First-principles data

Q: What does r2SCAN+rVV10//rev-vdW-DF2 give for CHCHCHCHCHCH_ad → 2 CHCHCH_ad on Cu(111) (remark: not checked against measurements)?
A: The reaction energy (each species adsorbed separately) is 1.07 eV.

Task: estimate the r2SCAN+rVV10//rev-vdW-DF2 result for the reaction Co(Me-amd)* → Co* + Me-amd* on Co/Si-terminated CoSi(100) (Me-amd: N,N'-dimethylacetamidinate) (remark: this method puts whole depositions too far uphill; the energy of spin polarization is rev-vdW-DF2's; the slab's lower magnetic state isn't used).
Answer: reaction energy (each species adsorbed separately) 0.44 eV

Task: estimate the r2SCAN+rVV10 result for the reaction Si-O + HF → Si-F + H-O of one molecule with one Si-O bond in OSG network (SiCOH) of composition Si32C16O48H32 whose bridging units are 25% CH2 (at one 1.62 Å bond picked for a low transition state, with the attacked Si bonded to 3 O and 1 C, and the leaving O to 2 Si at an angle of 127° to the bond) (remark: this method missed its lab check on reaction energies; the glass is a bond-switching model; the attacked bond doesn't fully break).
Answer: reaction energy (from the free gas and the empty glass, negative if favourable) 0.06 eV

Q: What does optB88-vdW//rev-vdW-DF2 give for the reaction HCl* → Cl* + H* on Mo(110) precovered with 5.3 Cl per nm² (1.12 nm² cell) (remark: not checked against measurements; an adsorbed state may be short-lived; the layer rearranges into a higher form than its reference, and a lower one may exist)?
A: The reaction energy (each species adsorbed separately) is -1.86 eV.